compound, space group, functional, theoretical minimum direct energy gap [eV], crystal density [g/cc], formation energy ΔE_cp relative to the most competing phases [meV per atom]
BaSrTiO₄, "I4mm, #107", HSE06 hybrid DFT, 3.63, 5.56, 34